Relaxed structures from a DFT study of the ligand transfer F* + Al(CH3)3 → CH3* + AlF(CH3)2, which hands CH3 to the added Al atom (originally bonded to 5 F; already with 2 CH3 in place of as many F) on α-AlF3(01-12) with one added AlF3 unit

They can include metastable forms and reference structures, such as a clean host or a free molecule. Learned potentials proposed many of the starting structures, and made any amorphous part.

A slab (Al50C5F145H15), relaxed in r2SCAN+rVV10 with the first 56 atoms held:
215
Lattice="13.872 0 0 0.5614 13.8607 0 0 0 27.5" pbc="T T F"
F 6.68 0.451 6
F 13.616 0.451 6.001
F 3.353 3.916 6
F 10.285 3.914 6.001
F 6.958 7.379 6.001
F 13.898 7.383 6
F 3.633 10.847 6
F 10.57 10.849 6
F 1.965 0.369 7.363
F 8.901 0.369 7.363
F 3.991 1.794 7.396
F 10.927 1.794 7.397
F 5.574 3.834 7.363
F 12.509 3.834 7.362
F 0.663 5.26 7.395
F 7.6 5.259 7.396
F 2.246 7.3 7.363
F 9.181 7.299 7.362
F 4.272 8.725 7.396
F 11.207 8.725 7.395
F 5.854 10.765 7.363
F 12.791 10.765 7.363
F 0.944 12.19 7.396
F 7.88 12.19 7.396
Al 0.153 0.141 7.579
Al 7.089 0.141 7.579
Al 3.762 3.606 7.579
Al 10.697 3.606 7.58
Al 0.434 7.072 7.579
Al 7.37 7.071 7.579
Al 4.042 10.536 7.579
Al 10.978 10.537 7.579
Al 3.605 0.18 7.966
Al 10.541 0.18 7.967
Al 0.277 3.646 7.966
Al 7.214 3.645 7.967
Al 3.886 7.111 7.966
Al 10.822 7.111 7.965
Al 0.559 10.576 7.966
Al 7.494 10.576 7.966
F 6.93 1.913 8.076
F 13.866 1.913 8.076
F 2.002 3.298 8.083
F 8.938 3.297 8.086
F 3.603 5.378 8.076
F 10.539 5.378 8.075
F 5.611 6.763 8.085
F 12.546 6.763 8.082
F 7.211 8.843 8.075
F 14.147 8.843 8.077
F 2.283 10.227 8.084
F 9.219 10.228 8.083
F 3.883 12.308 8.076
F 10.819 12.308 8.077
F 5.891 13.693 8.084
F 12.827 13.693 8.084
F 4.142 3.338 9.422
F 11.074 3.341 9.419
F 0.815 6.79 9.414
F 7.742 6.807 9.424
F 4.431 10.261 9.411
F 8.034 13.74 9.421
F 11.331 10.298 9.472
F 1.083 13.751 9.459
F 3.282 0.625 9.603
F 10.244 0.584 9.623
F 6.892 4.073 9.614
F 13.836 4.053 9.618
F 3.57 7.536 9.614
F 10.504 7.525 9.614
F 7.201 11.006 9.618
F 14.109 11.013 9.602
F 5.459 0.613 10.844
F 0.963 8.932 10.834
F 2.42 10.99 10.834
F 12.405 0.596 10.93
F 0.669 2.006 10.943
F 7.597 2.026 10.886
F 2.128 4.056 10.868
F 9.056 4.077 10.875
F 4.269 5.483 10.887
F 11.206 5.475 10.873
F 5.731 7.533 10.88
F 12.672 7.516 10.874
F 7.879 8.953 10.886
F 4.568 12.415 10.852
F 9.352 11.003 10.965
F 11.494 12.407 10.967
Al 7.209 0.284 11.136
Al 3.876 3.743 11.133
Al 10.811 3.743 11.136
Al 0.55 7.203 11.124
Al 7.488 7.215 11.139
Al 4.163 10.675 11.117
Al 0.278 0.264 11.217
Al 3.75 0.284 11.309
Al 7.347 3.756 11.348
Al 4.019 7.216 11.347
Al 0.703 10.66 11.306
Al 11.108 10.664 11.252
Al 10.681 0.284 11.364
Al 0.41 3.741 11.353
Al 10.955 7.201 11.351
Al 7.633 10.687 11.357
F 3.503 2.041 11.621
F 10.412 2.056 11.589
F 5.591 3.429 11.614
F 12.528 3.428 11.618
F 7.088 5.516 11.614
F 14.04 5.509 11.605
F 2.268 6.888 11.612
F 9.196 6.878 11.612
F 10.706 8.943 11.624
F 3.771 8.98 11.614
F 12.851 10.31 11.607
F 5.869 10.359 11.598
F 14.34 12.406 11.629
F 7.363 12.455 11.611
F 2.583 13.797 11.612
F 9.476 13.834 11.62
F 6.869 0.757 12.877
F 3.557 4.2 12.876
F 10.492 4.197 12.878
F 7.174 7.679 12.877
F 14.12 7.683 12.862
F 3.844 11.159 12.857
F 4.209 0.01 13.024
F 0.034 0.662 12.973
F 1.176 10.327 13.003
F 10.882 11.034 12.997
F 11.06 0.108 13.072
F 0.821 3.512 13.066
F 7.726 3.483 13.072
F 4.403 6.94 13.071
F 11.335 6.874 13.064
F 7.949 10.419 13.078
F 2.188 0.689 14.306
F 11.497 9 14.332
F 13.036 11.059 14.345
F 9.027 0.724 14.433
F 5.704 4.129 14.397
F 12.653 4.152 14.395
F 0.966 5.62 14.403
F 7.853 5.624 14.408
F 2.396 7.593 14.414
F 4.551 9.087 14.382
F 5.983 11.072 14.435
F 1.282 12.48 14.355
F 8.116 12.58 14.438
Al 7.304 0.449 14.522
F 4.275 2.16 14.501
F 11.206 2.177 14.497
Al 3.968 3.918 14.523
Al 10.909 3.901 14.529
Al 0.656 7.347 14.505
Al 7.576 7.365 14.527
F 9.317 7.569 14.462
Al 4.264 10.819 14.495
Al 0.431 0.379 14.715
Al 0.865 10.782 14.746
Al 3.887 0.398 14.778
Al 11.249 10.752 14.808
Al 10.813 0.4 14.902
Al 0.535 3.877 14.887
Al 7.475 3.887 14.903
Al 4.159 7.349 14.903
Al 11.103 7.337 14.892
Al 7.763 10.805 14.914
F 9.488 10.447 15.039
F 10.973 12.528 14.979
F 5.646 0.132 15.128
F 12.598 0.052 15.083
F 0.227 2.115 15.068
F 7.129 2.091 15.135
F 2.359 3.566 15.116
F 9.267 3.584 15.1
F 10.78 5.537 15.147
F 3.836 5.554 15.143
F 5.945 7.021 15.099
F 12.922 7.012 15.101
F 0.534 9.013 15.11
F 7.402 8.999 15.137
F 2.645 10.481 15.095
F 4.106 12.49 15.088
F 0.95 0.068 16.415
F 3.502 0.747 16.473
F 10.541 0.747 16.515
F 0.272 4.299 16.48
F 7.147 4.302 16.483
F 10.867 7.723 16.5
F 3.862 7.798 16.481
F 0.649 11.149 16.471
F 7.438 11.223 16.499
H 12.462 9.692 16.649
C 11.786 10.546 16.752
H 12.187 11.555 16.897
H 10.984 10.317 17.447
H 2.91 11.502 17.631
Al 2.225 0.219 17.692
H 13.716 8.055 17.934
Al 13.652 10.63 18.005
H 1.475 8.725 18.063
H 4.454 12.196 18.109
H 1.48 2.617 18.156
C 3.369 12.3 18.223
C 0.44 8.845 18.403
H 13.399 13.11 18.589
C 1.806 1.767 18.763
C 13.59 12.192 19.154
H 3.149 12.077 19.27
H 2.661 2.098 19.359
H 0.996 1.557 19.468
H 0.44 8.632 19.475
H 0.65 12.329 19.71
H 12.792 12.114 19.897

A slab (Al50C5F145H15), relaxed in r2SCAN+rVV10 with the first 56 atoms held:
215
Lattice="13.872 0 0 0.5614 13.8607 0 0 0 27.5" pbc="T T F"
F 6.68 0.451 6
F 13.616 0.451 6.001
F 3.353 3.916 6
F 10.285 3.914 6.001
F 6.958 7.379 6.001
F 13.898 7.383 6
F 3.633 10.847 6
F 10.57 10.849 6
F 1.965 0.369 7.363
F 8.901 0.369 7.363
F 3.991 1.794 7.396
F 10.927 1.794 7.397
F 5.574 3.834 7.363
F 12.509 3.834 7.362
F 0.663 5.26 7.395
F 7.6 5.259 7.396
F 2.246 7.3 7.363
F 9.181 7.299 7.362
F 4.272 8.725 7.396
F 11.207 8.725 7.395
F 5.854 10.765 7.363
F 12.791 10.765 7.363
F 0.944 12.19 7.396
F 7.88 12.19 7.396
Al 0.153 0.141 7.579
Al 7.089 0.141 7.579
Al 3.762 3.606 7.579
Al 10.697 3.606 7.58
Al 0.434 7.072 7.579
Al 7.37 7.071 7.579
Al 4.042 10.536 7.579
Al 10.978 10.537 7.579
Al 3.605 0.18 7.966
Al 10.541 0.18 7.967
Al 0.277 3.646 7.966
Al 7.214 3.645 7.967
Al 3.886 7.111 7.966
Al 10.822 7.111 7.965
Al 0.559 10.576 7.966
Al 7.494 10.576 7.966
F 6.93 1.913 8.076
F 13.866 1.913 8.076
F 2.002 3.298 8.083
F 8.938 3.297 8.086
F 3.603 5.378 8.076
F 10.539 5.378 8.075
F 5.611 6.763 8.085
F 12.546 6.763 8.082
F 7.211 8.843 8.075
F 14.147 8.843 8.077
F 2.283 10.227 8.084
F 9.219 10.228 8.083
F 3.883 12.308 8.076
F 10.819 12.308 8.077
F 5.891 13.693 8.084
F 12.827 13.693 8.084
F 4.142 3.338 9.422
F 11.074 3.341 9.419
F 0.815 6.79 9.414
F 7.742 6.807 9.424
F 4.432 10.261 9.411
F 8.034 13.74 9.421
F 11.331 10.298 9.472
F 1.083 13.751 9.459
F 3.281 0.624 9.603
F 10.244 0.584 9.622
F 6.892 4.072 9.614
F 13.836 4.053 9.618
F 3.57 7.536 9.615
F 10.504 7.526 9.614
F 7.201 11.005 9.618
F 14.11 11.013 9.603
F 5.459 0.613 10.844
F 0.964 8.932 10.834
F 2.42 10.99 10.835
F 12.405 0.597 10.929
F 0.669 2.007 10.943
F 7.597 2.026 10.886
F 2.128 4.057 10.869
F 9.055 4.076 10.875
F 4.269 5.483 10.887
F 11.206 5.475 10.871
F 5.732 7.533 10.88
F 12.672 7.517 10.872
F 7.879 8.952 10.886
F 4.568 12.415 10.852
F 9.352 11.003 10.965
F 11.494 12.407 10.964
Al 7.209 0.284 11.136
Al 3.876 3.742 11.133
Al 10.811 3.743 11.135
Al 0.55 7.204 11.124
Al 7.488 7.214 11.139
Al 4.163 10.675 11.117
Al 0.278 0.264 11.217
Al 3.75 0.284 11.309
Al 7.347 3.755 11.348
Al 4.019 7.215 11.346
Al 0.704 10.66 11.308
Al 11.108 10.664 11.253
Al 10.681 0.283 11.363
Al 0.41 3.741 11.353
Al 10.956 7.201 11.35
Al 7.633 10.686 11.358
F 3.503 2.04 11.621
F 10.412 2.056 11.589
F 5.591 3.428 11.615
F 12.528 3.428 11.617
F 7.088 5.515 11.614
F 14.04 5.51 11.605
F 2.268 6.888 11.611
F 9.196 6.877 11.611
F 10.706 8.943 11.624
F 3.771 8.98 11.613
F 12.851 10.31 11.607
F 5.869 10.359 11.598
F 14.34 12.406 11.63
F 7.363 12.454 11.61
F 2.582 13.797 11.612
F 9.476 13.834 11.619
F 6.867 0.756 12.877
F 3.559 4.198 12.878
F 10.492 4.199 12.876
F 7.173 7.677 12.878
F 14.118 7.686 12.862
F 3.844 11.16 12.856
F 4.207 0.011 13.025
F 0.033 0.662 12.974
F 1.176 10.328 13.005
F 10.883 11.035 12.997
F 11.062 0.104 13.07
F 0.822 3.513 13.065
F 7.724 3.484 13.074
F 4.404 6.94 13.07
F 11.337 6.874 13.063
F 7.95 10.418 13.078
F 2.187 0.69 14.31
F 11.497 9 14.331
F 13.037 11.059 14.346
F 9.027 0.722 14.421
F 5.704 4.127 14.408
F 12.654 4.154 14.392
F 0.966 5.622 14.402
F 7.851 5.622 14.415
F 2.396 7.595 14.408
F 4.552 9.086 14.377
F 5.985 11.071 14.434
F 1.281 12.483 14.357
F 8.116 12.578 14.438
Al 7.304 0.447 14.521
F 4.273 2.16 14.506
F 11.208 2.177 14.488
Al 3.968 3.917 14.526
Al 10.91 3.901 14.526
Al 0.655 7.349 14.504
Al 7.577 7.364 14.528
F 9.317 7.567 14.456
Al 4.265 10.818 14.494
Al 0.429 0.381 14.716
Al 0.866 10.783 14.749
Al 3.886 0.397 14.781
Al 11.25 10.752 14.809
Al 10.811 0.402 14.898
Al 0.534 3.88 14.887
Al 7.478 3.884 14.907
Al 11.103 7.337 14.891
Al 4.158 7.351 14.9
Al 7.764 10.804 14.914
F 9.489 10.447 15.039
F 10.974 12.53 14.981
F 5.646 0.131 15.128
F 12.595 0.054 15.085
F 0.225 2.118 15.067
F 7.132 2.088 15.136
F 2.357 3.568 15.117
F 9.27 3.58 15.098
F 10.78 5.536 15.146
F 3.834 5.555 15.141
F 5.944 7.022 15.099
F 12.922 7.015 15.101
F 0.537 9.013 15.116
F 7.404 8.999 15.137
F 2.647 10.48 15.095
F 4.106 12.488 15.088
F 0.943 0.075 16.417
F 3.501 0.737 16.478
F 10.529 0.76 16.507
F 0.268 4.305 16.478
F 7.163 4.288 16.492
F 10.862 7.722 16.498
F 3.858 7.803 16.476
F 0.652 11.154 16.474
F 7.439 11.223 16.499
H 12.474 9.7 16.66
C 11.787 10.546 16.752
H 12.178 11.559 16.897
H 10.986 10.313 17.447
H 2.974 11.524 17.591
Al 2.213 0.234 17.697
H 13.741 8.103 18.007
Al 13.647 10.679 18.017
H 1.454 2.632 18.129
H 1.486 8.796 18.169
H 4.426 12.241 18.274
C 3.333 12.316 18.254
C 0.44 8.911 18.476
H 13.385 13.176 18.511
C 1.805 1.799 18.747
C 13.542 12.275 19.114
H 2.672 2.154 19.311
H 2.991 12.059 19.26
H 1.017 1.598 19.478
H 0.41 8.724 19.552
H 0.567 12.43 19.72
H 12.701 12.224 19.811

A slab (Al50C5F145H15), relaxed in r2SCAN+rVV10 with the first 56 atoms held:
215
Lattice="13.872 0 0 0.5614 13.8607 0 0 0 27.5" pbc="T T F"
F 6.68 0.451 6
F 13.616 0.451 6.001
F 3.353 3.916 6
F 10.285 3.914 6.001
F 6.958 7.379 6.001
F 13.898 7.383 6
F 3.633 10.847 6
F 10.57 10.849 6
F 1.965 0.369 7.363
F 8.901 0.369 7.363
F 3.991 1.794 7.396
F 10.927 1.794 7.397
F 5.574 3.834 7.363
F 12.509 3.834 7.362
F 0.663 5.26 7.395
F 7.6 5.259 7.396
F 2.246 7.3 7.363
F 9.181 7.299 7.362
F 4.272 8.725 7.396
F 11.207 8.725 7.395
F 5.854 10.765 7.363
F 12.791 10.765 7.363
F 0.944 12.19 7.396
F 7.88 12.19 7.396
Al 0.153 0.141 7.579
Al 7.089 0.141 7.579
Al 3.762 3.606 7.579
Al 10.697 3.606 7.58
Al 0.434 7.072 7.579
Al 7.37 7.071 7.579
Al 4.042 10.536 7.579
Al 10.978 10.537 7.579
Al 3.605 0.18 7.966
Al 10.541 0.18 7.967
Al 0.277 3.646 7.966
Al 7.214 3.645 7.967
Al 3.886 7.111 7.966
Al 10.822 7.111 7.965
Al 0.559 10.576 7.966
Al 7.494 10.576 7.966
F 6.93 1.913 8.076
F 13.866 1.913 8.076
F 2.002 3.298 8.083
F 8.938 3.297 8.086
F 3.603 5.378 8.076
F 10.539 5.378 8.075
F 5.611 6.763 8.085
F 12.546 6.763 8.082
F 7.211 8.843 8.075
F 14.147 8.843 8.077
F 2.283 10.227 8.084
F 9.219 10.228 8.083
F 3.883 12.308 8.076
F 10.819 12.308 8.077
F 5.891 13.693 8.084
F 12.827 13.693 8.084
F 4.141 3.341 9.422
F 11.076 3.343 9.423
F 0.811 6.803 9.419
F 7.747 6.801 9.417
F 4.422 10.261 9.417
F 11.356 10.262 9.418
F 1.083 13.754 9.453
F 8.011 13.759 9.473
F 3.308 0.627 9.605
F 10.248 0.608 9.616
F 6.898 4.05 9.62
F 13.834 4.058 9.616
F 3.567 7.539 9.613
F 10.502 7.536 9.613
F 7.17 11.004 9.608
F 14.119 10.996 9.615
F 5.476 0.607 10.929
F 12.408 0.605 10.915
F 0.671 2.017 10.936
F 2.126 4.068 10.867
F 9.06 4.066 10.868
F 4.267 5.486 10.88
F 11.204 5.485 10.881
F 5.731 7.533 10.874
F 12.667 7.533 10.87
F 0.948 8.943 10.868
F 7.879 8.942 10.858
F 2.417 10.992 10.884
F 9.342 10.979 10.878
F 4.572 12.408 10.851
F 11.507 12.403 10.867
F 7.602 2.011 10.971
Al 3.874 3.744 11.136
Al 10.81 3.74 11.141
Al 0.547 7.209 11.133
Al 7.483 7.206 11.128
Al 4.165 10.675 11.127
Al 11.102 10.673 11.13
Al 0.281 0.273 11.213
Al 3.754 0.284 11.314
Al 7.222 0.27 11.255
Al 10.692 0.278 11.349
Al 4.016 7.214 11.344
Al 10.956 7.211 11.346
Al 0.698 10.67 11.348
Al 7.626 10.668 11.323
Al 0.411 3.748 11.353
Al 7.349 3.747 11.358
F 3.494 2.047 11.616
F 10.429 2.045 11.616
F 5.588 3.439 11.621
F 12.528 3.435 11.619
F 7.092 5.519 11.601
F 14.03 5.517 11.599
F 2.264 6.892 11.613
F 9.199 6.893 11.613
F 3.771 8.978 11.614
F 10.707 8.974 11.612
F 5.876 10.337 11.603
F 12.814 10.339 11.611
F 7.381 12.405 11.636
F 14.321 12.418 11.623
F 2.579 13.795 11.591
F 9.515 13.785 11.608
F 3.552 4.213 12.875
F 10.493 4.221 12.874
F 7.172 7.687 12.869
F 14.106 7.674 12.871
F 10.776 11.133 12.864
F 3.903 11.154 12.875
F 4.167 0.002 13.016
F 6.976 0.629 13.019
F 0.034 0.678 12.96
F 11.666 13.855 13.049
F 0.815 3.536 13.068
F 7.751 3.54 13.069
F 4.404 6.931 13.064
F 11.347 6.946 13.069
F 7.964 10.328 13.058
F 1.104 10.353 13.057
F 2.179 0.708 14.297
F 9.117 0.656 14.338
F 4.55 9.083 14.338
F 1.26 12.488 14.327
F 11.223 2.176 14.42
F 5.703 4.175 14.395
F 12.646 4.169 14.414
F 0.939 5.637 14.435
F 7.892 5.629 14.418
F 2.392 7.592 14.42
F 9.329 7.601 14.392
F 11.5 9.083 14.408
F 12.95 11.047 14.374
F 8.1 12.431 14.399
F 4.265 2.181 14.502
Al 3.972 3.93 14.522
Al 10.908 3.902 14.521
Al 7.592 7.345 14.507
Al 0.644 7.365 14.522
Al 4.238 10.807 14.529
Al 11.22 10.819 14.503
Al 0.433 0.375 14.707
F 5.996 11.005 14.666
Al 3.877 0.408 14.763
Al 7.395 0.386 14.833
Al 7.799 10.744 14.837
Al 10.836 0.416 14.866
Al 0.533 3.88 14.899
Al 7.477 3.88 14.896
Al 11.093 7.342 14.903
Al 4.158 7.355 14.889
Al 0.836 10.811 14.879
F 5.581 0.096 15.072
F 12.594 0.062 15.054
F 0.217 2.122 15.051
F 7.117 2.146 15.05
F 2.355 3.59 15.116
F 9.288 3.574 15.112
F 10.764 5.554 15.132
F 5.962 7.04 15.08
F 12.888 7.038 15.108
F 0.514 9.006 15.125
F 2.639 10.462 15.121
F 9.575 10.453 15.063
F 11.046 12.448 15.111
F 4.079 12.484 15.07
F 3.834 5.569 15.151
F 7.469 8.987 15.166
F 0.943 0.096 16.403
F 3.494 0.737 16.469
F 10.565 0.782 16.477
F 0.264 4.287 16.495
F 7.178 4.319 16.48
F 3.914 7.834 16.466
F 10.768 7.785 16.478
F 0.521 11.2 16.468
F 7.664 11.063 16.589
H 9.207 13.152 16.64
C 8.339 13.811 16.774
H 7.381 13.379 17.078
H 8.06 0.773 17.425
H 11.034 11.825 17.608
Al 2.209 0.207 17.679
H 10.356 10.185 17.693
H 4.216 11.94 17.741
H 2.505 11.548 17.932
Al 8.478 11.894 18.015
C 10.292 11.197 18.109
H 1.498 2.612 18.167
C 3.28 12.268 18.21
C 1.825 1.756 18.765
H 10.622 11.115 19.149
H 6.209 12.347 19.145
H 2.695 2.076 19.346
H 3.431 12.174 19.288
H 1.027 1.556 19.486
C 7.192 11.986 19.458
H 7.041 11.004 19.916
H 7.539 12.652 20.253

A slab (Al49C2F145H6), relaxed in r2SCAN+rVV10 with the first 56 atoms held:
202
Lattice="13.872 0 0 0.5614 13.8607 0 0 0 27.5" pbc="T T F"
F 6.68 0.451 6
F 13.616 0.451 6.001
F 3.353 3.916 6
F 10.285 3.914 6.001
F 6.958 7.379 6.001
F 13.898 7.383 6
F 3.633 10.847 6
F 10.57 10.849 6
F 1.965 0.369 7.363
F 8.901 0.369 7.363
F 3.991 1.794 7.396
F 10.927 1.794 7.397
F 5.574 3.834 7.363
F 12.509 3.834 7.362
F 0.663 5.26 7.395
F 7.6 5.259 7.396
F 2.246 7.3 7.363
F 9.181 7.299 7.362
F 4.272 8.725 7.396
F 11.207 8.725 7.395
F 5.854 10.765 7.363
F 12.791 10.765 7.363
F 0.944 12.19 7.396
F 7.88 12.19 7.396
Al 0.153 0.141 7.579
Al 7.089 0.141 7.579
Al 3.762 3.606 7.579
Al 10.697 3.606 7.58
Al 0.434 7.072 7.579
Al 7.37 7.071 7.579
Al 4.042 10.536 7.579
Al 10.978 10.537 7.579
Al 3.605 0.18 7.966
Al 10.541 0.18 7.967
Al 0.277 3.646 7.966
Al 7.214 3.645 7.967
Al 3.886 7.111 7.966
Al 10.822 7.111 7.965
Al 0.559 10.576 7.966
Al 7.494 10.576 7.966
F 6.93 1.913 8.076
F 13.866 1.913 8.076
F 2.002 3.298 8.083
F 8.938 3.297 8.086
F 3.603 5.378 8.076
F 10.539 5.378 8.075
F 5.611 6.763 8.085
F 12.546 6.763 8.082
F 7.211 8.843 8.075
F 14.147 8.843 8.077
F 2.283 10.227 8.084
F 9.219 10.228 8.083
F 3.883 12.308 8.076
F 10.819 12.308 8.077
F 5.891 13.693 8.084
F 12.827 13.693 8.084
F 4.144 3.337 9.422
F 11.074 3.343 9.426
F 0.811 6.8 9.418
F 7.746 6.806 9.425
F 4.425 10.263 9.419
F 11.352 10.271 9.423
F 8.036 13.735 9.42
F 1.077 13.755 9.46
F 3.289 0.618 9.606
F 10.246 0.604 9.621
F 6.899 4.07 9.616
F 13.838 4.053 9.618
F 3.574 7.532 9.616
F 10.506 7.532 9.615
F 7.179 11 9.615
F 14.116 10.996 9.613
F 5.466 0.604 10.848
F 12.402 0.6 10.945
F 0.672 2.009 10.938
F 7.604 2.019 10.887
F 2.133 4.057 10.871
F 9.063 4.068 10.878
F 4.274 5.478 10.887
F 11.207 5.483 10.887
F 5.735 7.527 10.88
F 12.669 7.529 10.877
F 0.947 8.938 10.864
F 7.881 8.949 10.886
F 2.414 10.985 10.869
F 9.341 10.995 10.88
F 4.572 12.407 10.86
F 11.491 12.412 10.888
Al 7.213 0.279 11.135
Al 3.88 3.738 11.136
Al 10.816 3.743 11.144
Al 0.55 7.205 11.134
Al 7.488 7.209 11.141
Al 4.161 10.67 11.132
Al 11.097 10.674 11.14
Al 0.282 0.268 11.223
Al 3.753 0.277 11.316
Al 0.697 10.665 11.346
Al 10.684 0.282 11.363
Al 0.415 3.742 11.355
Al 7.352 3.749 11.35
Al 4.021 7.209 11.351
Al 10.958 7.212 11.352
Al 7.63 10.679 11.352
F 3.508 2.035 11.618
F 10.421 2.048 11.615
F 5.598 3.422 11.612
F 12.531 3.428 11.619
F 7.099 5.511 11.617
F 14.034 5.51 11.598
F 2.269 6.885 11.61
F 9.202 6.889 11.613
F 3.777 8.973 11.616
F 10.704 8.974 11.612
F 12.812 10.341 11.606
F 5.877 10.352 11.612
F 7.378 12.444 11.612
F 14.324 12.414 11.623
F 2.585 13.791 11.609
F 9.483 13.819 11.609
F 6.892 0.741 12.88
F 3.57 4.189 12.879
F 10.497 4.209 12.88
F 7.179 7.676 12.879
F 14.115 7.665 12.872
F 3.858 11.147 12.869
F 10.778 11.133 12.875
F 4.224 0.007 13.025
F 0.038 0.673 12.969
F 11.03 0.008 13.081
F 0.823 3.526 13.067
F 7.739 3.477 13.072
F 4.41 6.931 13.07
F 11.342 6.944 13.073
F 1.098 10.344 13.051
F 8.004 10.413 13.077
F 2.2 0.678 14.291
F 1.249 12.481 14.316
F 11.189 2.154 14.43
F 5.72 4.11 14.4
F 12.65 4.133 14.413
F 0.943 5.621 14.431
F 7.869 5.615 14.421
F 2.399 7.572 14.417
F 9.327 7.571 14.424
F 4.547 9.073 14.384
F 11.471 9.076 14.423
F 5.992 11.033 14.446
F 12.938 11.022 14.375
F 8.119 12.547 14.421
Al 7.31 0.424 14.528
F 9.045 0.631 14.45
F 4.286 2.15 14.506
Al 3.98 3.904 14.528
Al 10.913 3.886 14.528
Al 0.651 7.354 14.524
Al 7.588 7.353 14.527
Al 4.252 10.803 14.517
Al 11.198 10.815 14.522
Al 0.444 0.361 14.717
Al 3.89 0.387 14.788
Al 10.837 0.393 14.924
Al 0.542 3.866 14.901
Al 7.486 3.872 14.909
Al 4.159 7.34 14.907
Al 11.094 7.331 14.918
Al 0.831 10.803 14.876
Al 7.767 10.794 14.923
F 5.66 0.117 15.128
F 12.596 0.067 15.065
F 0.238 2.107 15.052
F 7.167 2.068 15.127
F 2.366 3.564 15.113
F 9.279 3.568 15.105
F 3.856 5.541 15.138
F 10.776 5.534 15.134
F 5.959 7.028 15.094
F 12.894 7.028 15.096
F 0.527 8.996 15.127
F 7.456 8.997 15.138
F 2.643 10.481 15.11
F 9.562 10.493 15.092
F 11.065 12.447 15.141
F 4.126 12.482 15.084
F 0.966 0.082 16.401
F 3.514 0.731 16.475
F 10.524 0.81 16.504
F 0.273 4.278 16.493
F 7.163 4.272 16.49
F 10.801 7.745 16.501
F 3.88 7.774 16.486
F 0.519 11.201 16.461
F 7.477 11.222 16.504
Al 2.223 0.188 17.7
H 2.743 11.5 17.662
H 4.383 12.073 18.022
H 1.564 2.617 18.147
C 3.318 12.255 18.205
C 1.822 1.749 18.76
H 3.152 12.059 19.267
H 0.967 1.572 19.42
H 2.657 2.038 19.404
